Calculated properties

According to r2SCAN+D3(BJ), neutral interstitial H in monoclinic Cu<sub>3</sub>Pd<sub>7</sub> [C2/m] (30-atom simulation cell) has a density of states within about 0.4 eV of the Fermi level of 0.898 states/eV per atom.